1. Zr8Au (I4/mmm, no. 139): mBEEF (remark: doubtful: it includes the strain energy of another functional's geometry) energy of formation -0.12 eV/atom